Simulation summary

With r²SCAN+rVV10, we obtain for CsRbAu₂ (P4/mmm, tetragonal) a calculated least direct gap of 1.62 eV.